Simulation summary

With HISS, we obtain for Ca2LaTaO6 in C2/m a calculated energy band gap of 5.7 eV.